Simulation summary

Crystal; System; Functional; Remark; Result
BH2 adsorbed on Ru(0001) precovered with 6.9 Cl per nm²; 1.02 nm² cell; RPBE//rev-vdW-DF2; the same calculation in rev-vdW-DF2 missed its lab check on clean surfaces; "formation energy referenced to gas-phase BH₃ and H₂ -0.93 eV; shift in adsorption energy vs. the clean surface (positive if weaker) 0.84 eV"
F_i in a-In-Ga-Zn-O (In:Ga:Zn = 1:2:1); at a site where it rests at charge -1 as a fluoride ion, with F bonded to Ga at 1.87 Å, In at 2.18 Å, Fermi level at the conduction band minimum, against ½F2; HSE06; "a learned potential made the glass; not checked against measurements; one site in one model; may include the glass's own relaxation; includes a lasting rearrangement of the glass"; ΔE_f (charge -1) -3.97 eV
Cu(CH3C(O)CHC(CH2)O)(acac) adsorbed on Al/Cu-terminated θ-CuAl2(101); acac: acetylacetonate; RPBE//rev-vdW-DF2; "the same calculation in rev-vdW-DF2 missed its lab check; some starts fell apart, so it may be short-lived"; formation energy referenced to solid Cu and gas-phase CH₄, H₂O and H₂ 11.94 eV
interstitial H in amorphous Al-Sn-Zn oxide (Al:Sn:Zn = 1:2:4); mean over sites, Fermi level at the conduction band minimum, against ½H2; HISS; "a learned potential made the glass; not checked against measurements; some of its traps are shallow in r2SCAN, and may ionise in a larger cell"; ΔE_f (charge -1) -0.31 eV